{"formula": "initially bare TiN(100), then modified (N replaced by 2 O: 2.8 per nm²)", "case": "recoil ejection of TiO from the surface, kick along the outward normal to the group TiO as a whole, which has 3 Ti-N and 2 Ti-O bonds to the surface and whose Ti lies 1.64 Å below the highest atom, 0.71 nm² cell at 0 K", "xc": "r²SCAN molecular dynamics", "remark": "not checked against measurements", "kinetic energy left in the outward centre-of-mass motion of TiO once free of the surface, estimated for a recoil of 6.981 eV [eV]": 0.29, "kinetic energy left in the outward centre-of-mass motion of TiO once free of the surface, estimated for a recoil of 9.984 eV [eV]": 3.17}
{"formula": "Nb4B3C2", "sg": "Cmcm", "case": "r2SCAN structure, axes c < a < b", "xc": "r²SCAN + spin-orbit coupling + Boltzmann transport with a constant mean free path", "remark": "the same calculation in r2SCAN missed its lab check; so anisotropic that a polycrystal's value can lie far from the mean", "apparent carrier density 1/(e·abs(⟨R_H⟩)) at 295 K [×10²² cm⁻³]": 1.22, "Hall-effect mobility at 295 K per nm of carrier mean free path [cm² V⁻¹ s⁻¹]": 2.39}
{"formula": "In substituting for one Ta atom at a depth of 4.0 Å in Al-terminated Al3Ta(110)", "xc": "r²SCAN+rVV10 on rescaled rev-vdW-DF2 geometries", "remark": "the same calculation in rev-vdW-DF2 missed its lab check on pure metals", "formation energy of substitutional In at the Ta site relative to InH3(g) − 3/2 H2(g) and Ta(s) [eV]": 0.82}
{"formula": "the gas-phase reaction TiCl3(NEt2) → TiHCl3 + EtN=CHMe", "xc": "PBE0-D3(BJ)", "imaginary frequency of the transition state (absolute value) [cm⁻¹]": 194, "breaking C-H bond length in the transition state [Å]": 1.921, "breaking Ti-N bond length in the transition state [Å]": 2.182, "d(Ti-H) of the forming bond in the transition state [Å]": 1.703}
{"formula": "gas-phase reaction MoF3(OH)2 → MoF2(OH)2 + F", "xc": "a collision-limit estimate on PBE0-D3(BJ)", "remark": "not checked against measurements", "common logarithm of an upper bound on the high-pressure-limit rate constant in s⁻¹ at 200 °C": -28.5, "common logarithm of an upper bound on the high-pressure-limit rate constant in s⁻¹ at 300 °C": -20.5, "common logarithm of an upper bound on the high-pressure-limit rate constant in s⁻¹ at 400 °C": -14.8}
{"formula": "B-tantalum pentoxide", "case": "P substituting for Ta", "xc": "DD-RSH-CAM", "ε(0/−2) − E_v [eV]": 5.10, "E_c − ε(0/−2) [eV]": 0.55}
{"formula": "H-terminated Si(001)-(2×1) with a single Sb atom as the dimer partner of the first atom", "case": "reaction H* + H* → H2(g) (recombinative desorption) at neighbouring atoms of two dimers in one row (Si-H and Si-H), no Sb–H bond, A = 2.36 nm²", "xc": "rev-vdW-DF2//r²SCAN+rVV10", "remark": "r2SCAN+rVV10 missed its lab check on barriers", "E_a [eV]": 2.10, "energy barrier of the reverse surface reaction, from adsorbed products [eV]": -0.07, "overall activation energy, largest rise from any state to a later one, with desorption included [eV]": 2.25}
{"formula": "Si_Mo in free-standing monolayer MoSi2N4", "xc": "r²SCAN+rVV10 + spin-orbit coupling", "remark": "its spin or shape changed in this method; such values missed their lab check", "ε(+1/0) − E_v [eV]": -0.10, "donor ionization energy (+1/0) [eV]": 2.00, "Fermi-level position of the +1/0 charge-state transition, with the vacuum level as zero [eV]": -5.58, "acceptor ionization energy (0/−1) [eV]": 0.77, "E_c − ε(0/−1) [eV]": 1.13, "Fermi-level position of the 0/-1 charge-state transition, with the vacuum level as zero [eV]": -4.70}